- Sr<sub>4</sub>HfIr<sub>2</sub>TaO<sub>12</sub> [#2], (1-12) face: r²SCAN surface formation energy 1.53 J m⁻²
- PtSi2 [Fm-3m], (210) surface: r²SCAN surface formation energy 1.02 J m⁻²